1. Ge5 P16 Si7 (P1): PET-MAD-S 1.6 (machine-learned potential) transverse speed of sound in a polycrystal 3.406 km/s, elastic Debye temperature 406.6 K
2. As1 Ca2 I1 (R-3m): LDA (remark: without LO-TO splitting) highest zone-center phonon 237 cm-1
3. Ge1 Sb2 Te4 (R3m): r2SCAN+rVV10 lattice constant a 4.222 Å, lattice constant c 42.88 Å, density 6.222 g/cm³, mean distance to the nearest neighbour 2.962 Å, shortest distance from Ge to its first shell of neighbours 2.813 Å, longest distance from Ge to its first shell of neighbours 2.813 Å [observed: Ge1 Sb2 Te4 (stable, layered, R-3m): density = 6.467 g/cm³ (calculated from lattice parameters)]
4. SrRhO3 (Imma): GGA-PBEsol (remark: without LO-TO splitting) highest zone-center phonon 612 cm-1
5. Ir1 Pd7 (Fm-3m): PET-MAD-S 1.6 (machine-learned potential) longitudinal speed of sound in a polycrystal 4.728 km/s, transverse speed of sound in a polycrystal 2.215 km/s, elastic Debye temperature 302.9 K
6. F2 O1 Te1 (Pca2₁): r2SCAN+D3(BJ) (remark: without LO-TO splitting) highest zone-center phonon 757 cm-1
7. Cd3 Pb1 S4 (Cm), +2% biaxial strain parallel to (100): MACE-MPA-0 (machine-learned potential) volume 28 Å³/atom
8. Ca2 F6 Hg1 (Immm), +1.2% biaxial strain parallel to (001): DD-RSH-CAM calculated smallest direct gap 8.708 eV